Calculations on SnGe3Si2N8 (Pm) with MACE-MPA-0 (machine-learned potential) yield a bulk modulus of 163 GPa. Calculations on Au (Fm-3m) with MS2 yield a bulk modulus of 178 GPa. As measured, Au (Fm-3m) has a bulk modulus of 180 GPa (fcc).